First-principles data

With transition-state theory on rev-vdW-DF2//r2SCAN+rVV10, we obtain for the reaction O-H* + Ru(PhEt)(Et-chd) → O-Ru(PhEt)(Et-chd·H)* (Ru(PhEt)(Et-chd) = (1-ethyl-1,4-cyclohexadiene)(ethylbenzene)ruthenium) at a full inhibitor layer of acetic acid (bound by AcOH + OH* → C2H3O2* + H2O; 3.4 per nm²), less one molecule per cell, on amorphous SiO2 surface bearing 4.1 OH groups per nm² (1.45 nm² supercell, gas pressure 10 Pa) (remark: not checked against measurements; a spectator ligand has slipped on or left its metal; an unconfirmed saddle; crowded by its periodic images; one patch of a glass that a learned potential made; the slab has a lower form; with estimated vibrations) an Arrhenius activation energy for reaction from the adsorbed state (250 °C) of 1.73 eV, a log10 of the rate constant from the adsorbed state in s⁻¹ at 250 °C of -3.6 and a log10(r_fwd / s⁻¹) per site at 250 °C, reverse reaction neglected of -12.5.